Task: estimate the LDA on PBEsol geometries result for randomly placed interstitial C atoms in NiSi [Pnma] (12.0 per 100 lattice sites, begun on the site that a DFT search chose) (remark: the interstitials may not be on their most stable site; a cell changed shape, which a film might not allow; not fully relaxed).
Answer: ΔE per interstitial when the relaxation is started instead from the site chosen by a machine-learned potential 0.04 eV